First-principles data

With r2SCAN on r2SCAN+rVV10 geometries, we obtain for a surface Cu atom (bonded to 9 Cu, and to N of the adsorbate; 0.2 Å above the adsorbate-free surface's top heavy atom) beside intact adsorbed MeNH2 on bare Cu(111) surface (surface concentration Γ = 1.14 nm⁻²) a Bader charge on Cu in the ground state of 0.16 e and a final-state partial charge on Cu from Bader analysis, including the charge of the core hole of 0.66 e.